Crystal; Symmetry; Case; Functional; Remark; Result
C2 Ta1 Zr1; R-3m; -; GGA-PBEsol; -; cell volume per atom 11.8 Å³ per atom
Mg2CdZnO4; P3m1; (11-20) surface, 8.4 Å film; GGA-PBE; -; E_vac − E_CBM 4.15 eV
Ge1 Sn1; P-6m2; -; LDA; -; "lattice constant a 4.259 angstrom; c 7.031 angstrom; D_calc 5.752 g cm⁻³; nearest-neighbor distance averaged over all atoms 2.536 angstrom; minimum interatomic distance excluding H atoms 2.457 angstrom"
As3 Be4 Ca2 P1; P1; neutral vacancy on the phosphorus sublattice, 50-atom cell, chemical potentials of the pure elements; r2SCAN+rVV10; doubtful: it includes the strain energy of another functional's geometry; E_form 4.36 eV
Pt3 Ta1; Pmmn; (100) surface plane, 4.6 Å slab; EAM (force field); -; surface formation energy 1.79 J/m^2
Ni3CuSn2; P-6m2; (11-20) surface, 6.5 Å film; r²SCAN; doubtful: it includes the strain energy of another functional's geometry; surface formation energy 1.09 J/m^2
Al1 As2 In5 P4; Cm; -; GGA-PBE; -; "lattice constant a 15.59 angstrom; cell length b 4.203 angstrom; c 10.03 angstrom"
Ge1 Si1 W1; P4/mmm; (110) surface plane, 4.6 Å slab; GGA-PBE; doubtful: it includes the strain energy of another functional's geometry; surface formation energy 1.78 J/m^2
In4PAs2Sb; Pmm2; -; MACE-MPA-0 (machine-learned potential); -; formation energy -0.20 eV atom⁻¹
Hf1 O8 Ti3; P-4m2; -; r²SCAN; -; "calculated largest Eg near the Fermi energy 2.446 eV; calculated highest occupied to lowest unoccupied eigenvalue gap 2.446 eV"
Cu1 I1; P3m1; two-dimensional (2D) nanosheet, 2-layer slab; PBEsol+D3(BJ); -; electron effective mass m* 0.31 m_e
Al3SbAs2; Cm; -; GGA-PBE; -; "lattice constant a 7.215 angstrom; cell length b 12.52 angstrom; c 4.168 angstrom; D_calc 3.809 g cm⁻³; nearest-neighbor distance averaged over all atoms 2.515 angstrom; Sb–neighbour distance averaged over the 4 closest atoms 2.665 angstrom"
In6Al5GaP10As2; P1; -; WC; -; direction-averaged hole mass mh (harmonic mean) 0.202 m_e
Al1 Sc1 Se3; P3m1; cadmium substituting for aluminum, 1 out of 7; r2SCAN+D3(BJ); doubtful; substitutional energy 1.08 eV
nickeline (NiAs); P6_3/mmc; neutral nickel-on-arsenic antisite, supercell of 32 atoms, under nickel-rich conditions; MACE-MPA-0 (machine-learned potential); -; E_form 0.95 eV
Mg1 S2 Zn1; P-4m2; -; HSE06; doubtful: it includes the strain energy of another functional's geometry; mixing enthalpy with respect to F-43m ZnS and F-43m MgS 9.910 meV/atom
Al3 As1 In1 Sb3; R3m; -; PET-OMAD-S+D3(BJ) (machine-learned potential); -; formation energy -0.07 eV atom⁻¹
Ba1 Hf1 La2 O6; -; slab model of the (001) surface, slab thickness of about 9 Å, surface indexed in the ordered cell; GGA-PBE; -; calculated bandgap 2.89 eV
Hf2ZrS2Se4; Cm; -; r2SCAN+rVV10; doubtful: it includes the strain energy of another functional's geometry; formation energy -1.66 eV atom⁻¹
2H-NbS2; -; two-dimensional (2D) nanosheet, 4-layer slab; rev-vdW-DF2; -; D(E) averaged from about 0.2 eV below to about 0.2 eV above EF 0.864 states/eV per atom
Se1 Te1 Zr1; P3m1; two-dimensional (2D) nanosheet, 3-layer slab; LDA (VWN); -; D(E) averaged from about 0.2 eV below to about 0.2 eV above EF 0.263 states/eV per atom
P1 Sc1; -; slab model of the (001) surface, ~11 Å thick, outermost Sc replaced by Ti; GGA-PBE; -; calculated bandgap 0.00 eV
Co1 Ni6; C2/m; (100) surface plane, 14.9 Å slab; GGA-PBEsol; -; "D(E) averaged from about 0.2 eV below to about 0.2 eV above EF 1.410 states/eV per atom; near-EF spin polarization -76.35 %; largest local spin magnetic moment μ_spin 1.723 μB"
Na1 O6 Si2 Ti1; C2/c; neutral vacancy on the titanium sublattice, periodic cell with 40 atoms; GGA-PBE; -; "total spin moment per cell 0.001 μB; largest local spin magnetic moment μ_spin 0.000 μB"
Nb2O5; -; neutral Nb vacancy (5-fold site) in a sheet, 28-atom cell; GGA-PBE; doubtful; E_vac − E_CBM 8.67 eV
K2BrI; P4/mmm; (110) surface, 14.8 Å film; WC; -; surface formation energy 0.16 J/m^2
Ga1 S1; -; neutral vacancy on the sulfur sublattice in a sheet, supercell of 36 atoms, under gallium-rich conditions; PBE+D3; doubtful: it includes the strain energy of another functional's geometry; E_form 1.57 eV
Ru5Si3; Pbam; (100) surface, 10.4 Å film; BLYP; doubtful: it includes the strain energy of another functional's geometry; surface formation energy 1.58 J/m^2
C1 Mo1; -; slab model of the (10-10) surface, ~8 Å thick, outermost C replaced by P; GGA-PBEsol; -; work function 4.99 eV
CuInF4; C2/m; (100) surface, 3.4 Å film; GGA-PBEsol; -; "nearest-neighbor distance averaged over all atoms 2.011 angstrom; z_max − z_min of the slab's atomic positions 2.332 angstrom; separation of the closest pair of atoms 1.863 angstrom"
Mg1 O2 Pb1; P4mm; neutral vacancy on the lead sublattice, 32-atom cell, chemical potentials of the pure elements; PBE+D3(BJ); -; E_form 2.74 eV
Nb2 Pd1 S6; -; neutral vacancy on the niobium sublattice in a sheet, periodic cell with 27 atoms; GGA-PBEsol; doubtful: the average over energy may be far from the value at the Fermi level itself, and can even change the other way; D(E) averaged from about 0.4 eV below to about 0.4 eV above EF 0.187 states/eV per atom